Computed values

BeCdSe<sub>2</sub> (space group Pna2<sub>1</sub>), (100) surface, 13.5 Å slab / r²SCAN / conduction band minimum below the vacuum level: 3.68 eV
CsTiO6I (space group P312) / SevenNet-l3i5 (machine-learned potential) / Hill-averaged shear modulus G<sub>H</sub>: 20.17 GPa / Hill-averaged Young's modulus: 53.25 GPa / elastic constant C<sub>11</sub>: 130.4 GPa / elastic constant C<sub>12</sub>: 66.40 GPa / elastic constant C<sub>13</sub>: 16.79 GPa / elastic constant C<sub>33</sub>: 52.05 GPa